ruthenium (No. 194), substitutional Ti-P pair (both on Ru sites), 96-site supercell, 2.78 Å apart, on lattice sites 2.71 Å apart, sharing 4 host neighbours
functional: PBEsol on rescaled r2SCAN geometries
remark: the same calculation in r2SCAN missed its lab check on indium's pairs in Cu and Ag; the interaction reaches far, so further shells and periodic images may matter
pair binding energy (positive when binding is favorable): 0.105 eV

Cu (Fm-3m), Ir-C pair (Ir on Cu's site and interstitial C), 108-site supercell
functional: r2SCAN
remark: not checked against measurements
maximum binding energy among the configurations examined (attraction positive): 0.494 eV